compound  space group  method  remark  mixing enthalpy with respect to C2/m LaYO$_3$ and C2/m LuYO$_3$ [meV per atom]
monoclinic LaLuO$_6$Y$_2$  Cm  DFT-r2SCAN  doubtful: the cell and its end members may not have kept one structure  8.273